Simulation summary

When the reaction N-H* + Hf(NMe2)4 → N-Hf(NMe2)3* + HNMe2 (Hf(NMe2)4 = tetrakis(dimethylamido)hafnium) at a full inhibitor layer of 1,2,4-triazole (bound by triazole + NH2* → C2H2N3* + NH3; 3.4 per nm²), less one molecule per cell, on a-Si3N4 slab terminated by NH2 (4.3 nm⁻²) and NH (4.3 nm⁻²) (10 Pa gas pressure, 1.16 nm² cell) is calculated with transition-state theory on optB88-vdW//r2SCAN+rVV10 (remark: not checked against measurements; its edge-sharing tetrahedra may be unusually reactive; one patch of a glass that a learned potential made; the slab has a lower form; with estimated vibrations), the log10 of the net rate per site in s⁻¹ at 150 °C, ignoring competing reactions is -2.4, the log10 of the net rate per site in s⁻¹ at 250 °C, ignoring competing reactions is -3.1 and the log10 of the net rate per site in s⁻¹ at 350 °C, ignoring competing reactions is -3.6.
We ran transition-state theory on rev-vdW-DF2//r2SCAN+rVV10 on the reaction [C2H3O2]* + Mo(cht)(CO)3 → [C2H3O2]Mo(cht)(CO)2* + CO (Mo(cht)(CO)3 = tricarbonyl(cycloheptatriene)molybdenum) at a full inhibitor layer of acetic acid (bound by AcOH + OH* → C2H3O2* + H2O; 3.4 per nm²) on a-SiO2 with a surface OH coverage of 4.1 per nm² (10 Pa gas pressure, 1.45 nm² cell) (remark: not checked against measurements; an unconfirmed saddle; one patch of a glass that a learned potential made; the slab has a lower form; with estimated vibrations) and found that its log10 of the net rate per site in s⁻¹ at 150 °C, ignoring competing reactions is -12.3, its log10 of the net rate per site in s⁻¹ at 250 °C, ignoring competing reactions is -10.1 and its log10 of the net rate per site in s⁻¹ at 350 °C, ignoring competing reactions is -8.6.
When the reaction HfCp(NMe2)3 → C11H22HfN3* + H* (by C-H scission; HfCp(NMe2)3 = (cyclopentadienyl)tris(dimethylamido)hafnium) at a full inhibitor layer of butyl(dimethylamino)dimethylsilane (bound by SiMe2(nBu)(NMe2) → SiC8H20N* + ½ H2; 2.0 per nm²), less one molecule per cell, on bare W(110) slab (10 Pa gas pressure, 1.48 nm² cell) is calculated with transition-state theory on optB88-vdW//r2SCAN+rVV10 (remark: not checked against measurements; assumes that the H is carried off; from a constrained structure, not a true saddle; the top may be a constrained point on the way into the layer; with estimated vibrations), the log10 of the net rate per site in s⁻¹ at 150 °C, ignoring competing reactions is 3.7, the log10 of the net rate per site in s⁻¹ at 250 °C, ignoring competing reactions is 1.7 and the log10 of the net rate per site in s⁻¹ at 350 °C, ignoring competing reactions is 0.4.
We ran transition-state theory on r2SCAN+rVV10 on the reaction [I]* + Hf(NMe2)4 → NMe2* + [I]Hf(NMe2)3 (Hf(NMe2)4 = tetrakis(dimethylamido)hafnium) at a full inhibitor layer of iodoethane (bound by EtI → C2H5* + I*; 1.7 per nm²) on a-HfO2 with a surface OH coverage of 6.7 per nm² (10 Pa gas pressure, 1.19 nm² cell) (remark: not checked against measurements; crowded by its periodic images; from a constrained structure, not a true saddle; one patch of a glass that a learned potential made; other bonds change too; the adsorbed product is only the whole precursor, with a bridging ligand; the constraint may raise the top; with estimated vibrations) and found that its log10 of the net rate per site in s⁻¹ at 150 °C, ignoring competing reactions is -5.1, its log10 of the net rate per site in s⁻¹ at 250 °C, ignoring competing reactions is -5.6 and its log10 of the net rate per site in s⁻¹ at 350 °C, ignoring competing reactions is -6.0.
We ran transition-state theory on r2SCAN+rVV10 on the reaction Ru(dmbd)(CO)3 → Ru(dmbd)(CO)2* + CO* (Ru(dmbd)(CO)3 = tricarbonyl(2,3-dimethylbutadiene)ruthenium) on Ru(0001), with a quarter layer of O in hcp hollows (2×2) (1.01 nm² cell, gas at 10 Pa) (remark: this method missed its lab check on sticking probabilities; the product can fall back, so it assumes a further step that takes 1 s) and found that its log10 of the net rate per site in s⁻¹ at 150 °C, ignoring competing reactions is 1.6, its log10 of the net rate per site in s⁻¹ at 250 °C, ignoring competing reactions is 1.4, its log10 of the net rate per site in s⁻¹ at 350 °C, ignoring competing reactions is 1.3 and its log10 of the net rate per site in s⁻¹ at 450 °C, ignoring competing reactions is 1.3.
We ran transition-state theory on r2SCAN+rVV10 on the reaction O-H* + Ru(EtCp)2 → O-Ru(EtCp)* + EtCpH (Ru(EtCp)2 = bis(ethylcyclopentadienyl)ruthenium) at a full inhibitor layer of bis(dimethylamino)dimethylsilane (bound by SiMe2(NMe2)2 + H* → SiC4H12N* + C2H7N; 1.8 per nm²), less one molecule per cell, on a-Al2O3 with a surface OH coverage of 7.2 per nm² (10 Pa gas pressure, 1.11 nm² cell) (remark: not checked against measurements; an unconfirmed saddle; one patch of a glass that a learned potential made; the slab has a lower form; with estimated vibrations) and found that its log10 of the net rate per site in s⁻¹ at 150 °C, ignoring competing reactions is -12.8, its log10 of the net rate per site in s⁻¹ at 250 °C, ignoring competing reactions is -10.4 and its log10 of the net rate per site in s⁻¹ at 350 °C, ignoring competing reactions is -9.1.